clean (110) surface of tungsten, surface W atom (bonded to H and 10 W, and to 2 C of the adsorbate; 0.1 Å above the adsorbate-free surface's top heavy atom) beside intact adsorbed tricarbonyl(1,3-cyclohexadiene)ruthenium, surface concentration Γ = 0.88 nm⁻² by r2SCAN ΔSCF on r2SCAN+rVV10 geometries (remark: its lab check passed, but had no case like this; partly dissociated, with a bond stretched by over 18%) -> core-level W 4f7/2 binding energy (from the Fermi level, calibrated to one measured line) 31.37 eV, core-level W 4f7/2 binding-energy shift (relative to the substrate's own line) -0.02 eV, initial-state part of the W 4f7/2 shift (relative to the substrate's own line) 0.09 eV, final-state (screening) part of the W 4f7/2 shift (relative to the substrate's own line) -0.11 eV